Computed values

When substitutional Zn on the Si site (Zn$_{Si}$) in beta-silicon nitride (q = -2) is calculated with r2SCAN (remark: such values missed their lab check; the frozen core may make Si's shifts 10 to 20% too large), the Si 2p binding-energy shift from the defect-free crystal in the initial-state approximation (average of 2 atoms 2.9 Å from the defect center) is -1.47 eV, the Si 2p binding-energy shift from the defect-free crystal in the initial-state approximation (average of 3 atoms 3.0 Å from the defect center) is -1.42 eV and the Si 2p binding-energy shift from the defect-free crystal in the initial-state approximation (average of 3 atoms 3.1 Å from the defect center) is -1.44 eV.

We ran r²SCAN with a full core hole on an O atom (neighbours Ga at 1.76 Å (which has 4 O), Ga at 1.84 Å (4 O), Ga at 2.31 Å (5 O); 2.77 Å from the defect) at an O vacancy (charge +2; the missing O was bonded to 3 Ga; nearest metals Ga at 2.1 Å, Ga at 2.4 Å, Ga at 3.0 Å, Ga at 3.2 Å and Ga at 3.5 Å) in am-Ga$_2$O$_3$ (remark: such values missed their lab check; a learned potential made the glass; the structure isn't a minimum in HSE06; includes a lasting rearrangement of the glass) and found that its oxygen K-edge absorption threshold shift ΔE relative to the same atom in the absence of the defect is -0.05 eV and its ΔE$_{centroid}$ (O K-edge XAS, relative to the same atom without the defect) is 0.14 eV.

We ran rev-vdW-DF2 on one gallium atom incorporated on the titanium sublattice of Al$_3$Ti at 4.0 Å below the aluminum-terminated (110) face (remark: this method missed its lab check on pure metals) and found that its energy change on replacing one titanium atom with gallium drawn from gaseous GaH$_3$ less 3/2 H$_2$, the removed atom going to solid titanium is 0.26 eV.

When an isolated neutral H–Kr atom pair (b = 0 trajectory on the lowest electronic state found, as a function of relative translational energy) is calculated with scalar-relativistic PBE0 (remark: not checked against measurements), the turning-point distance for a collision energy of 1000 eV is 0.1728 Å and the turning-point distance for a collision energy of 3000 eV is 0.0903 Å.

We ran detailed balance with unit sticking on r²SCAN+rVV10//rev-vdW-DF2 on ScCp2Cl adsorbed on Al/Sc-terminated Al3Sc(111) (remark: the same calculation in rev-vdW-DF2 missed its lab check on binding energies) and found that its lg(k$_{des}$/s⁻¹) at T = 200 °C is 3.3, its lg(k$_{des}$/s⁻¹) at T = 300 °C is 5.8 and its lg(k$_{des}$/s⁻¹) at T = 400 °C is 7.4.

When Mo(110)-supported Co6 cluster (lowest-energy structure found, unreacted with the surface) is calculated with r²SCAN+rVV10 (remark: this method missed its lab check; its magnetic state differs between methods), the energy released per atom when isolated adatoms aggregate into the cluster (positive if exothermic) is 0.36 eV, the E_(N−1) + E$_1$ − E$_N$ (adsorbed clusters and isolated adatom) is 0.61 eV, the average energy per atom needed to remove all atoms of the cluster from the surface to vacuum as free atoms is 4.59 eV, the dissociation energy into adsorbed 4-atom and 2-atom clusters is 0.74 eV and the dissociation energy into adsorbed 3-atom and 3-atom clusters is 0.96 eV.

We ran harmonic transition-state theory on RPBE//rev-vdW-DF2 on the reaction Zn(iPr-amd)(C2H5)* → Zn(C2H5)* + iPr-amd* on Cu(111) (iPr-amd: N,N'-diisopropylacetamidinate) (remark: the reactant is unbound in this method, so this means little) and found that its log10 of the rate constant of the forward reaction in s⁻¹ at 200 °C is 13.0, its log10 of the rate constant of the forward reaction in s⁻¹ at 300 °C is 13.1 and its log10 of the rate constant of the forward reaction in s⁻¹ at 400 °C is 13.1.

When single Li atom on freestanding 1T-ZrS$_2$ monolayer with one S vacancy in the top S layer is calculated with HSE06+rVV10 on r²SCAN+rVV10 geometries (remark: not checked against measurements), the energy barrier for penetration through the sheet from above, measured from the landing site is 2.04 eV and the ΔE‡ for upward passage through the sheet, relative to the landing site on the lower face is 1.95 eV.

We ran ωB97X-D3(BJ) on gaseous TiBr3 and found that its dipole moment is 0.01 D.

We ran harmonic transition-state theory on optB88-vdW//rev-vdW-DF2 on the reaction O2* → 2 O* on Ru(0001) precovered with 1.3 dmbd per nm² (1.59 nm² cell, dmbd: 2,3-dimethylbutadiene) (remark: the same calculation in rev-vdW-DF2 missed its lab check on clean surfaces' barriers) and found that its log10 of the reverse rate constant in s⁻¹ at 300 °C, per site at unit coverages is -20.2.

We ran r²SCAN on HSE06 geometries on substitutional Fe (Fe$_{Si}$) in diamond cubic silicon in Fd-3m, cubic (charge 0, spin 2, about Cs symmetry, nucleus: Si with 4 Si at 2.34 to 2.36 Å, 3.87 Å from the atom with the most spin, mean of 2 alike) (remark: the isotropic part lacks core polarization) and found that its isotropic hyperfine constant a(²⁹Si) is -4.84 MHz and its axial spin-dipolar term b of the ²⁹Si A-tensor (A∥ = a$_{iso}$ + 2b) is -0.83 MHz.

We ran RPBE//rev-vdW-DF2 on the reaction SiFN(CH3)2* → SiN(CH3)2* + F* on Si-terminated tetragonal MoSi2(112) (remark: the surface itself rearranges) and found that its E$_{TS}$ − E$_{IS}$, with the adsorbed reactant as initial state is 0.78 eV.

We ran LAK on r²SCAN geometries on InGaZnO$_4$:Ge (R3m, 11.1% substitution on the Ga site, [Ge] = 1.4×10²¹ cm⁻³) (Ga and Zn on separate crystal planes, periodically arranged neutral dopants, cell fixed to the undoped r2SCAN one, spin-orbit interaction omitted) (remark: the same calculation in HSE06 missed its lab check) and found that its calculated Δ(E$_C$ − E$_V$) on doping for the host-like band edges is -0.066 eV.

When a supported Ru_2 cluster on bare ZrN(100) (most stable three-dimensional or standing geometry) is calculated with r²SCAN+rVV10 (remark: the program warned about an electronic state), the shortest Ru-Ru distance in the cluster is 2.23 Å, the shortest adsorbate–N(surface) distance is 2.00 Å, the net Bader charge of the cluster is -1.00 e, the cluster net spin magnetic moment from Hirshfeld analysis is 2.7 μ_B and the cluster–substrate binding energy excluding the relaxation of the detached cluster (positive = bound) is 4.78 eV.

When Mg_B at the (111) intrinsic stacking fault in BN (boron nitride) in F-43m, cubic (q = -1) is calculated with PBEsol on r²SCAN geometries (remark: not checked against measurements), the dopant segregation energy at the site closest to the fault plane, taken from the side of the polar fault with the lower dopant energy, negative values meaning segregation is favored is -0.453 eV.

We ran r2SCAN on substitutional Sb on the As site (Sb$_{As}$) in ZB indium arsenide (charge state q = 0) (remark: the host's gap nearly or wholly closes in this functional) and found that its Sb–In stretching force constant for the 4 nearest In neighbors is 5.5 eV/Å².